LAK on r²SCAN geometries run on amorphous InGaZnO4 of low density (5.24 g/cm³), Ga atom (bonded to 5 O; 2.90 Å from the defect) at an O vacancy holding two H (charge +2; as one H on metal and a hydroxyl; the missing O was bonded to 2 In and 2 Zn; nearest metals In at 2.0 Å, In at 2.2 Å, Zn at 2.2 Å, Zn at 2.3 Å and Ga at 3.4 Å) (remark: such values missed their lab check; a learned potential made the glass) finished: ⁷¹Ga quadrupolar coupling constant C_Q = -17.4 MHz